{"formula": "Br/Mo(100) with 10.1 Br atoms nm⁻² adsorbed on the originally clean surface", "case": "0.79 nm² cell", "xc": "r2SCAN+rVV10", "remark": "from a provisional projection; r2SCAN+rVV10's magnetism here may be an artefact", "mean Br-Mo ICOHP (added Br bonded to 2 Mo) [eV]": -2.47, "mean Br-Mo bond order ICOBI (added Br bonded to 2 Mo)": 0.41}